Simulation summary

At the r2SCAN+rVV10 level, N-doped monoclinic HfO₂ (P21/c) with N on 3.12% of anion sites and charge-compensating vacancies on 1.56% of O sites (clamped to the polar phase's (001) plane at 0% biaxial strain, in its own lowest orientation, Hf32O61N2 cell) shows a mean Z* of Hf of 5.10 e, a mean Z* of N of -3.07 e and a mean Z* of O of -2.57 e.

According to r2SCAN+rVV10, polar orthorhombic (Pca21) Hf0.5Zr0.5O2 with C on 3.12% of the anion sites and compensating vacancies on 3.12% of the O sites (stress-free, one quasi-random Hf16Zr16C2O60 cell) has a mean Z* of Hf of 5.18 e, a mean Z* of Zr of 5.27 e, a mean Z* of C of -3.43 e and a mean Z* of O of -2.67 e.